At the r²SCAN level, BaAl(BO3)F2 in #190 shows a V_zz(Ba) of -2.56 ×10²¹ V/m², a quadrupole asymmetry parameter for barium of 0.00, a magnitude of e²qQ/h at the Ba site of 14.6 MHz, a highest Ba NQR frequency of 7.31 MHz, a V_zz(Al) of 1.54 ×10²¹ V/m² and a quadrupole asymmetry parameter for aluminum of 0.00.
At the r2SCAN+rVV10 level, NbIBrCl2 in Immm shows a V_zz(Nb) of -3.95 ×10²¹ V/m², a quadrupole asymmetry parameter for niobium of 0.43, a magnitude of e²qQ/h at the Nb site of 30.5 MHz, a highest Nb NQR frequency of 5.01 MHz, a V_zz(I) of -31.0 ×10²¹ V/m² and a quadrupole asymmetry parameter for iodine of 0.04.
According to r2SCAN+rVV10, Ag2HgSeBr2 in Cmc21 has a V_zz(Ag) of 7.68 ×10²¹ V/m², a quadrupole asymmetry parameter for silver of 0.35, a V_zz(Se) of -23.0 ×10²¹ V/m², a quadrupole asymmetry parameter for selenium of 0.21, a V_zz(Br) of 5.66 ×10²¹ V/m² and a quadrupole asymmetry parameter for bromine of 0.84.
At the r²SCAN level, MgAg7Al4 in #164 shows a V_zz(Mg) of -0.32 ×10²¹ V/m², a quadrupole asymmetry parameter for magnesium of 0.00, a magnitude of e²qQ/h at the Mg site of 1.54 MHz and a highest Mg NQR frequency of 0.462 MHz.
According to r²SCAN, Ta4AlC3 MAX phase has a V_zz(Al) of -4.29 ×10²¹ V/m², a quadrupole asymmetry parameter for aluminum of 0.00, a magnitude of e²qQ/h at the Al site of 15.2 MHz and a highest Al NQR frequency of 4.56 MHz.
At the r²SCAN level, K4Pd(PO4)2 in #12 shows a V_zz(P) of 3.58 ×10²¹ V/m² and a quadrupole asymmetry parameter for phosphorus of 0.60.
According to r2SCAN+rVV10, WMoTe3Se in #187 has a V_zz(W) of -17.4 ×10²¹ V/m², a quadrupole asymmetry parameter for tungsten of 0.00, a V_zz(Se) of -11.4 ×10²¹ V/m² and a quadrupole asymmetry parameter for selenium of 0.00.
At the r²SCAN level, Y5Ru2Bi in #140 shows a V_zz(Ru) of -6.93 ×10²¹ V/m², a quadrupole asymmetry parameter for ruthenium of 0.48, a magnitude of e²qQ/h at the Ru site of 77.1 MHz, a highest Ru NQR frequency of 22.2 MHz, a V_zz(Bi) of 0.77 ×10²¹ V/m² and a quadrupole asymmetry parameter for bismuth of 0.00.
According to r2SCAN+rVV10, Ba6PdPt2 in #162 has a V_zz(Ba) of 0.55 ×10²¹ V/m², a quadrupole asymmetry parameter for barium of 0.54, a magnitude of e²qQ/h at the Ba site of 3.15 MHz, a highest Ba NQR frequency of 1.65 MHz, a V_zz(Pd) of -0.91 ×10²¹ V/m² and a quadrupole asymmetry parameter for palladium of 0.00.
According to r2SCAN+U, Fe3CrV2(PO4)6 in #1 has a V_zz(Cr) of 0.88 ×10²¹ V/m², a quadrupole asymmetry parameter for chromium of 0.85, a magnitude of e²qQ/h at the Cr site of 3.18 MHz and a highest Cr NQR frequency of 1.77 MHz.
At the r2SCAN+rVV10 level, Au4GaBi5 in #12 shows a V_zz(Ga) of 9.06 ×10²¹ V/m², a quadrupole asymmetry parameter for gallium of 0.33, a magnitude of e²qQ/h at the Ga site of 37.5 MHz and a highest Ga NQR frequency of 19.1 MHz.
At the r²SCAN level, Ba4MgZn3 in P4/mmm shows a V_zz(Ba) of -0.35 ×10²¹ V/m², a quadrupole asymmetry parameter for barium of 0.65, a magnitude of e²qQ/h at the Ba site of 1.97 MHz, a highest Ba NQR frequency of 1.05 MHz, a V_zz(Mg) of -0.14 ×10²¹ V/m² and a quadrupole asymmetry parameter for magnesium of 0.00.
According to r²SCAN, LiCdRuF6 in #163 has a V_zz(Ru) of 19.2 ×10²¹ V/m², a quadrupole asymmetry parameter for ruthenium of 0.00, a magnitude of e²qQ/h at the Ru site of 213 MHz, a highest Ru NQR frequency of 64.0 MHz, a V_zz(F) of 11.7 ×10²¹ V/m² and a quadrupole asymmetry parameter for fluorine of 0.44.
At the r²SCAN level, CaAg2Ga3 in #12 shows a V_zz(Ca) of 1.31 ×10²¹ V/m², a quadrupole asymmetry parameter for calcium of 0.76, a magnitude of e²qQ/h at the Ca site of 1.30 MHz and a highest Ca NQR frequency of 0.260 MHz.
At the r2SCAN+rVV10 level, Mn2VSe3 in #11 shows a V_zz(V) of 2.08 ×10²¹ V/m², a quadrupole asymmetry parameter for vanadium of 0.14, a magnitude of e²qQ/h at the V site of 2.62 MHz and a highest V NQR frequency of 0.560 MHz.
At the r2SCAN+rVV10 level, InSbF4 in #14 shows a V_zz(In) of -5.19 ×10²¹ V/m², a quadrupole asymmetry parameter for indium of 0.97, a magnitude of e²qQ/h at the In site of 96.8 MHz, a highest In NQR frequency of 14.8 MHz, a V_zz(Sb) of -34.4 ×10²¹ V/m² and a quadrupole asymmetry parameter for antimony of 0.11.
At the r²SCAN level, LaFeCoB2 in I-4m2 shows a V_zz(Co) of 4.01 ×10²¹ V/m², a quadrupole asymmetry parameter for cobalt of 0.00, a magnitude of e²qQ/h at the Co site of 40.8 MHz, a highest Co NQR frequency of 8.74 MHz, a V_zz(B) of 1.12 ×10²¹ V/m² and a quadrupole asymmetry parameter for boron of 0.22.
According to r2SCAN+rVV10, CuMgIn2Te4 in I-42m has a V_zz(Cu) of -0.04 ×10²¹ V/m², a V_zz(Mg) of 0.70 ×10²¹ V/m², a quadrupole asymmetry parameter for magnesium of 0.00, a magnitude of e²qQ/h at the Mg site of 3.35 MHz, a highest Mg NQR frequency of 1.00 MHz and a V_zz(In) of -1.46 ×10²¹ V/m².
According to r2SCAN+U, BaMnO(BO3) in #62 has a V_zz(Ba) of 16.9 ×10²¹ V/m², a quadrupole asymmetry parameter for barium of 0.82, a magnitude of e²qQ/h at the Ba site of 96.4 MHz, a highest Ba NQR frequency of 53.3 MHz, a V_zz(Mn) of -4.71 ×10²¹ V/m² and a quadrupole asymmetry parameter for manganese of 0.84.
According to r2SCAN+U+rVV10, Ag3MnBr8 in C2/m has a V_zz(Mn) of 3.53 ×10²¹ V/m², a quadrupole asymmetry parameter for manganese of 0.22, a magnitude of e²qQ/h at the Mn site of 28.1 MHz and a highest Mn NQR frequency of 8.36 MHz.
At the r²SCAN level, Ca4AgAuN in #63 shows a V_zz(Ag) of 3.25 ×10²¹ V/m², a quadrupole asymmetry parameter for silver of 0.11, a V_zz(N) of 1.14 ×10²¹ V/m², a quadrupole asymmetry parameter for nitrogen of 0.02, a magnitude of e²qQ/h at the N site of 0.561 MHz and a highest N NQR frequency of 0.423 MHz.
At the r²SCAN level, Sc2ZnSb in Amm2 shows a V_zz(Zn) of 2.25 ×10²¹ V/m², a quadrupole asymmetry parameter for zinc of 0.99, a magnitude of e²qQ/h at the Zn site of 6.65 MHz, a highest Zn NQR frequency of 1.76 MHz, a V_zz(Sb) of -7.63 ×10²¹ V/m² and a quadrupole asymmetry parameter for antimony of 0.71.
At the r2SCAN+rVV10 level, Rb4Cd3SnCl12 in #229 shows a V_zz(Sn) of 0.00 ×10²¹ V/m².
According to r2SCAN+rVV10, double perovskite Cs2NaScCl6 in Fm-3m has a V_zz(Cs) of 0.00 ×10²¹ V/m², a V_zz(Na) of 0.00 ×10²¹ V/m², a V_zz(Sc) of 0.00 ×10²¹ V/m², a V_zz(Cl) of 5.43 ×10²¹ V/m², a quadrupole asymmetry parameter for chlorine of 0.00 and a magnitude of e²qQ/h at the Cl site of 10.7 MHz.
According to r²SCAN, CuTaS2 in #186 has a V_zz(Cu) of -5.16 ×10²¹ V/m², a quadrupole asymmetry parameter for copper of 0.00, a magnitude of e²qQ/h at the Cu site of 27.4 MHz, a highest Cu NQR frequency of 13.7 MHz, a V_zz(Ta) of -6.37 ×10²¹ V/m² and a quadrupole asymmetry parameter for tantalum of 0.00.
According to r²SCAN, Ti4InPN2 in #187 has a V_zz(In) of -22.9 ×10²¹ V/m², a quadrupole asymmetry parameter for indium of 0.00, a magnitude of e²qQ/h at the In site of 428 MHz, a highest In NQR frequency of 71.3 MHz, a V_zz(P) of -2.56 ×10²¹ V/m² and a quadrupole asymmetry parameter for phosphorus of 0.00.
At the r²SCAN level, CaNi2Sn in Pmma shows a V_zz(Ca) of 1.34 ×10²¹ V/m², a quadrupole asymmetry parameter for calcium of 0.35, a magnitude of e²qQ/h at the Ca site of 1.32 MHz, a highest Ca NQR frequency of 0.280 MHz, a V_zz(Sn) of 9.70 ×10²¹ V/m² and a quadrupole asymmetry parameter for tin of 0.28.
At the r²SCAN level, MgAgZn in #187 shows a V_zz(Mg) of -0.25 ×10²¹ V/m², a quadrupole asymmetry parameter for magnesium of 0.00, a magnitude of e²qQ/h at the Mg site of 1.20 MHz, a highest Mg NQR frequency of 0.359 MHz, a V_zz(Ag) of 3.25 ×10²¹ V/m² and a quadrupole asymmetry parameter for silver of 0.00.
At the r2SCAN+rVV10 level, KTlS in #11 shows a V_zz(S) of -2.87 ×10²¹ V/m², a quadrupole asymmetry parameter for sulfur of 0.61, a magnitude of e²qQ/h at the S site of 4.81 MHz and a highest S NQR frequency of 2.55 MHz.
According to r2SCAN+rVV10, C15H13ClN4O2 in #2 has a V_zz(Cl) of 34.9 ×10²¹ V/m², a quadrupole asymmetry parameter for chlorine of 0.16, a magnitude of e²qQ/h at the Cl site of 69.0 MHz and a highest Cl NQR frequency of 34.6 MHz.
At the r2SCAN+U level, Ac2Cu2O5 in #12 shows a V_zz(Cu) of 4.68 ×10²¹ V/m², a quadrupole asymmetry parameter for copper of 0.57, a magnitude of e²qQ/h at the Cu site of 24.9 MHz, a highest Cu NQR frequency of 13.1 MHz, a V_zz(Ac) of -25.0 ×10²¹ V/m² and a quadrupole asymmetry parameter for actinium of 0.32.
According to r²SCAN, ZrFeNiSi2 in #119 has a V_zz(Zr) of -1.43 ×10²¹ V/m², a quadrupole asymmetry parameter for zirconium of 0.19, a magnitude of e²qQ/h at the Zr site of 6.07 MHz, a highest Zr NQR frequency of 1.81 MHz, a V_zz(Fe) of 0.81 ×10²¹ V/m² and a quadrupole asymmetry parameter for iron of 0.54.